DFT results

Within r2SCAN+rVV10, monoclinic TlGaSe₂ [Cc] is found to have a compression modulus of 34 GPa.
Within r²SCAN, zinc-blende BP is found to have a compression modulus of 169 GPa. In the lab, it shows a bulk modulus of 165 GPa (cubic).
Within r2SCAN+U, orthorhombic MnFeSc₂O₆ [Pmn2₁] is found to have a compression modulus of 188 GPa.
triclinic Ag₂Cu₃O₆ [P1̄] was studied in r²SCAN, where its compression modulus equals 68 GPa.
rhombohedral Fe₂IrPd [R3̄m] was studied in r²SCAN, where its compression modulus equals 213 GPa.
orthorhombic BaLu₂Se₄ [Pnma] was studied in r²SCAN, where its compression modulus equals 58 GPa.
Within r²SCAN, tetragonal Fe₃CoAl₄ [P4/mmm] is found to have a compression modulus of 146 GPa.
monoclinic Hf₄Mn₂In₅ [P2/m] was studied in r²SCAN, where its compression modulus equals 92 GPa.
Dy2MoO5 [P4/m] was studied in r²SCAN, where its compression modulus equals 167 GPa.
Within r²SCAN, AcAuSn [F-43m] is found to have a compression modulus of 67 GPa.
Within r²SCAN, cubic NaEuNb₂O₆ [Fm3̄m] is found to have a compression modulus of 199 GPa.
Within r²SCAN, monoclinic Co₇Ge [C2/m] is found to have a compression modulus of 187 GPa.
tetragonal NaLiHgO₂ [P4/nmm] was studied in r²SCAN, where its compression modulus equals 42 GPa.
Within r2SCAN+U, VSi(BO3)2 [R-3] is found to have a compression modulus of 192 GPa.
Within r²SCAN, Ti5Ta4N7 [R-3m] is found to have a compression modulus of 293 GPa.
monoclinic AlIr(OH)₆ [P2₁] was studied in r²SCAN, where its compression modulus equals 101 GPa.